DFT results

compound	system	functional	remark	top harmonic frequency among the H vibrations [cm-1]	H Bader charge [e]
oxygen vacancy containing a single hydrogen atom, low-density amorphous InGaZnO4, 4.75 g/cc	Zn-bound H in charge state -1, bond length 1.53 Å, min. H···O separation 3.10 Å	DFT-r2SCAN	a learned potential made the glass; this method's wavenumbers just missed their lab check	1847	-0.38